Simulation summary

compound & space group & case & functional & remark & substitutional energy [eV] \\
\hline
Rb$_2$TiCl$_4$Br$_2$ & I4/mmm, #139 & point defect $\mathrm{Se_{Cl}}$, 1 of 16 replaced & r²SCAN & - & 2.69 \\
YRu$_2$Ga$_2$B & P4/mmm, #123 & point defect $\mathrm{Ir_{Ru}}$, 1 of 8 replaced & PBEsol & - & -0.25 \\
cubic Laves phase LaAl$_2$ & Fd$\bar{3}$m, #227 & point defect $\mathrm{Ge_{Al}}$, 1 of 16 replaced & vdW-DF3-opt1 & doubtful: it includes the strain energy of another functional's geometry & -0.23 \\
YPtP & P$\bar{6}$m2, #187 & point defect $\mathrm{Hf_{Y}}$, 1 of 12 replaced & LDA & doubtful: it includes the strain energy of another functional's geometry & 1.10 \\
RbLaTl2Br6 & R3 & Cs substituting for Rb, 1 in 4 & LDA & - & -0.11 \\
SrPd$_{12}$ & Immm, #71 & point defect $\mathrm{Cu_{Pd}}$ (site 2 of 3), 1 of 24 replaced & r²SCAN & - & -0.10 \\
CsGdS$_2$ & R$\bar{3}$m, #166 & point defect $\mathrm{Ba_{Cs}}$, 1 of 7 replaced & MACE-MPA-0 (machine-learned potential) & - & -0.73 \\
AgSn$_2$Bi & P2$_1$/m, #11 & point defect $\mathrm{In_{Sn}}$, 1 of 12 replaced & PET-OMat-S (machine-learned potential) & - & -0.04 \\
Cs2PbZn2S4 & C2/m & Sb substituting for S (3-fold site), 1 in 12 & MACE-MPA-0 (machine-learned potential) & - & 2.00 \\
BaN$_6$ & P2$_1$/m, #11 & point defect $\mathrm{Ge_{N}}$ (site 5 of 6), 1 of 48 replaced & HSE06 & - & 4.03 \\
monoclinic LaTaO$_4$ & - & point defect $\mathrm{W_{Ta}}$, 1 of 4 replaced & r²SCAN & doubtful & 3.76 \\
Rb2ZrClBr5 & I4mm & Se substituting for Cl, 1 in 4 & r²SCAN & doubtful: the cell's symmetry or starting geometry may have kept it from a lower structure & 3.13 \\
HfZr$_4$Zn$_5$ & P4/mmm, #123 & point defect $\mathrm{Ti_{Hf}}$, 1 of 4 replaced & r2SCAN+D3(BJ) & - & 0.09 \\
Cd$_3$HgSe$_2$Te$_2$ & Amm2, #38 & point defect $\mathrm{P_{Te}}$, 1 of 8 replaced & vdW-DF2 & doubtful: it includes the strain energy of another functional's geometry & 1.30 \\
LiTlPb$_2$O$_6$ & R3, #146 & point defect $\mathrm{Sc_{Pb}}$ (site 2 of 2), 1 of 8 replaced & r2SCAN+rVV10 & doubtful: it includes the strain energy of another functional's geometry & -5.15 \\
CaV$_3$Sb$_4$ & Fmmm, #69 & point defect $\mathrm{Ge_{Sb}}$ (6-fold site), 1 of 16 replaced & MACE-MPA-0 (machine-learned potential) & - & 0.08 \\
Cd2HgSe3 & R3 & Zn substituting for Cd (site 2 of 2), 1 in 8 & PBEsol & - & -0.13 \\
B1 MgO & - & point defect $\mathrm{As_{Mg}}$, 1 of 27 replaced & LDA & doubtful: it includes the strain energy of another functional's geometry & 8.29 \\
BaH5O3Br & P4/nmm & F substituting for O (1-fold site), 1 in 12 & SevenNet-l3i5+D3(BJ) (machine-learned potential) & - & -0.21 \\
cubic perovskite KTaO$_3$ & - & point defect $\mathrm{Ga_{Ta}}$, 1 of 8 replaced & LDA & doubtful: it includes the strain energy of another functional's geometry & 8.45 \\
PbSn$_4$Te$_5$ & C2/m, #12 & point defect $\mathrm{Sb_{Sn}}$ (site 2 of 2), 1 of 12 replaced & SCAN+rVV10 & doubtful: it includes the strain energy of another functional's geometry & 0.78 \\
Y$_3$AuAl$_3$Ge$_2$ & P31m, #157 & point defect $\mathrm{Hf_{Y}}$, 1 of 9 replaced & MS-B86bl & doubtful: it includes the strain energy of another functional's geometry & 1.14 \\
gamma-Nb$_4$N$_3$ & - & point defect $\mathrm{Zn_{Nb}}$ (5-fold site), 1 of 20 replaced & SevenNet-0 (machine-learned potential) & - & 2.61 \\
Hg$_2$Zn$_3$SeTe$_4$ & Cm, #8 & point defect $\mathrm{Sb_{Te}}$ (site 3 of 4), 1 of 12 replaced & r2SCAN+rVV10+SOC & doubtful: it includes the strain energy of another functional's geometry & 1.17 \\
Ba$_2$YHfO$_6$ & Fm$\bar{3}$m, #225 & vanadium substitutional on Hf, 1 of 4 replaced & PBEsol & - & 1.09 \\
Sc$_2$Pd$_5$Al & Pbam, #55 & point defect $\mathrm{Co_{Pd}}$ (next to 2 Al, 7 Pd and 4 Sc), 1 of 20 replaced & PBEsol & - & 0.94 \\
delta′-SrSiO$_3$ & - & point defect $\mathrm{H_{O}}$ (site 3 of 6), 1 of 24 replaced & MS1 & doubtful: it includes the strain energy of another functional's geometry & 6.61 \\
orthorhombic BaTiO$_3$ & - & point defect $\mathrm{Cr_{Ti}}$, 1 of 8 replaced & r2SCAN+rVV10 & - & 4.19 \\
SrNiSiN & P4/nmm & As substituting for N, 1 in 8 & LDA & doubtful: it includes the strain energy of another functional's geometry & 2.74 \\
Cu$_2$MoSe$_4$ & I$\bar{4}$2m, #121 & point defect $\mathrm{W_{Mo}}$, 1 of 5 replaced & r2SCAN+rVV10 & - & 0.21 \\
stannite Cu$_2$ZnGeSe$_4$ & I$\bar{4}$2m, #121 & point defect $\mathrm{Ta_{Cu}}$, 1 of 8 replaced & HSE06 & doubtful: it includes the strain energy of another functional's geometry & 2.67 \\
NiCuGa$_4$ & Fmmm, #69 & point defect $\mathrm{Li_{Ni}}$, 1 of 4 replaced & PBEsol & - & 0.84 \\